Simulation summary

LaPdAs [P63/mmc] by r2SCAN => reflectance at 450 nm 38 %, reflectance at 550 nm 47 %, reflectance at 633 nm 51 %, reflectance at 650 nm 52 %
Co8Al [I4/mmm, tetragonal] by r2SCAN => absorption cross section per unit volume of a small sphere in water from 400 to 700 nm 15 μm²/μm³, absorption cross section per unit volume of a small sphere in water from 700 to 1350 nm 4.1 μm²/μm³